With rev-vdW-DF2, we obtain for CH3CH2CH2C* on Ru(10-15) (remark: this method missed its lab check) a reaction energy of formation from gaseous CH4 and gaseous H2 of 1.87 eV.

With r2SCAN+rVV10//rev-vdW-DF2, we obtain for Mo(CH3)Cl* on Mo(110) (remark: the same calculation in rev-vdW-DF2 missed its lab check) a formation energy w.r.t. Mo(s) + CH4(g) + HCl(g) + H2(g) of -1.17 eV.